DFT results

NiPdF4 (space group P-1)
functional: r2SCAN+U
formation energy per atom: -1.8 eV atom⁻¹

InTaN (space group P-3)
functional: r2SCAN meta-GGA
formation energy per atom: -0.8 eV atom⁻¹

orthorhombic Ca5P3 (space group Pnma, No. 62)
functional: r2SCAN+rVV10
formation energy per atom: -1.3 eV atom⁻¹

BaAlSn3 (space group Cm)
functional: r2SCAN meta-GGA
formation energy per atom: -0.4 eV atom⁻¹

tetragonal MgZn2O3 (space group I4/mmm, No. 139)
functional: r2SCAN meta-GGA
formation energy per atom: -2.0 eV atom⁻¹

trigonal CuSn2Bi3 (space group P-3m1, No. 164)
functional: r2SCAN+rVV10
formation energy per atom: 0.2 eV atom⁻¹

Bi2SnS5 (space group C2/m)
functional: r2SCAN+rVV10
formation energy per atom: -0.5 eV atom⁻¹

orthorhombic CaPbMgSnTe4 (space group Pmmm, No. 47)
functional: r2SCAN+rVV10
formation energy per atom: -0.9 eV atom⁻¹

NiAs2S4 (space group C2/m)
functional: r2SCAN+rVV10
formation energy per atom: -0.2 eV atom⁻¹

monoclinic Na4MgWO6 (space group C2/m, No. 12)
functional: r2SCAN+rVV10
formation energy per atom: -2.3 eV atom⁻¹

monoclinic AlBSF4 (space group P2_1, No. 4)
functional: r2SCAN+rVV10
formation energy per atom: -2.9 eV atom⁻¹

triclinic Al4Si13O32 (space group P1, No. 1)
functional: r2SCAN meta-GGA
formation energy per atom: -3.0 eV atom⁻¹

cubic Ag2ZnIn (space group Fm-3m, No. 225)
functional: r2SCAN+rVV10
formation energy per atom: 0.0 eV atom⁻¹

orthorhombic AlRhZrO5 (space group Pbca, No. 61)
functional: r2SCAN meta-GGA
formation energy per atom: -2.7 eV atom⁻¹

orthorhombic Cu4VO4 (space group Immm, No. 71)
functional: r2SCAN+U
formation energy per atom: -1.1 eV atom⁻¹

hexagonal Zn3BN3 (space group P6_3/m, No. 176)
functional: r2SCAN meta-GGA
formation energy per atom: -0.4 eV atom⁻¹